Simulation summary

Compound & Space group & Method & ω_max(Γ) of the simulation cell [1/cm] \\
\hline
SnC & P4₂/mnm, tetragonal & r2SCAN & 694.5 \\